phonons at Γ and the response to a field (r²SCAN) gives AgCuCdSiTe4 in I-4 an AMSET input static dielectric constant ε0 of 12.0 and an effective POP energy of 19 meV. phonons at Γ and the response to a field (r²SCAN+rVV10) gives ordered Cs1.5Na0.5S in Ibam an AMSET input static dielectric constant ε0 of 8.6 and an effective POP energy of 23 meV.